Computed values

Compound; Symmetry; System; Theory; Remark; Net spin moment of the cell [μB]; Largest spin moment on one atom [μB]
hydrophilite (CaCl2); -; Sb atom occupying a Ca lattice site, 25% Sb-doped; TPSS; -; 1; 0.373
LaLiOS; P4/nmm, #129; Hf atom occupying a La lattice site, 25% Hf-doped; WC; doubtful; 0.123; 0.063
GaB2As3; P3m1, #156; C atom occupying a B lattice site (site 1 of 2), on 1 of 8 sublattice sites; SCAN; doubtful: the moment doesn't fit the electron count, so bands are partly filled on this k-mesh; 0.556; 0.153
AlInN2; R3m, #160; C atom occupying a N lattice site (next to 3 Al and 1 In), 12.5% C-doped; GGA-PBE; doubtful; 0.305; 0.077
CsRbB2C14; Cm, #8; neutral missing B atom, cell size N_atoms = 36; GGA-PBEsol; -; 1; 0.436
Cu2InAlO4; R-3m, #166; neutral missing Al atom, cell size N_atoms = 32; GGA-PBEsol; -; 2.999; 0.226
GaAlO3; -; Hg atom occupying a Ga lattice site in a sheet, on 1 of 7 sublattice sites; AM05; -; 1; 0.163
Y3Al2InN6; P31m, #157; O atom occupying a N lattice site (next to 1 In and 3 Y), 16.7% O-doped; GGA-PBEsol; doubtful: the moment doesn't fit the electron count, so bands are partly filled on this k-mesh; 0.664; 0.114
B4SbP3; P-43m, #215; neutral missing P atom, cell size N_atoms = 32; MS2; -; 1; 0.036
wurtzite CdO; P63mc, #186; Ag atom occupying a Cd lattice site, doped with 12.5% silver and biaxially strained by -1% in the (0001) plane; r²SCAN; -; 1.031; 0.332
2H-WSe2; P63/mmc, #194; vanadium atom occupying a W lattice site, on 1 of 8 sublattice sites; PBEsol+U; doubtful: the moment doesn't fit the electron count, so bands are partly filled on this k-mesh; 0.747; 0.862
Li2HgI4; P-42m, #111; neutral missing Li atom, cell size N_atoms = 28; LDA; -; 0.999; 0.197